Task: estimate the rev-vdW-DF2 result for the transition state for diffusion of O into the Ni-terminated δ-Ni2Si(100) surface (axes b < a < c, the most weakly bound atom of an adsorbed layer of 9.6 O atoms/nm² (5 per cell), with the others left on the surface, between its most stable site on the surface and that up to 2.15 Å deep) (remark: magnetic, but relaxed without spin; the highest saddle may be that of a move along the surface; the saddle leads to a state with another adatom moved).
Answer: frequency ν of the softer of the two O vibrations perpendicular to the diffusion path, host held fixed 328 1/cm and vibrational wavenumber of O in the frozen host (upper of two modes normal to the path) 615 1/cm

Task: estimate the rev-vdW-DF2 result for O in a subsurface interstitial site below the Si-terminated (10-11) face of MoSi2 in its hexagonal form (1.4 O atoms/nm², most stable site up to 2.15 Å deep) (remark: a host atom moved far off its site).
Answer: wavenumber ν̃ of the lowest of three localised oxygen vibrations in a static lattice 217 1/cm, intermediate frequency among the three frozen-host vibrational modes of the oxygen atom 321 1/cm and highest of the three vibrational frequencies of O (host atoms fixed) 644 1/cm